Within DFT-HSE06, the (100) face of barium zincate [Pna2₁, #33] (t_film = 12.6 Å) is found to have a surface energy of 0.46 J/m².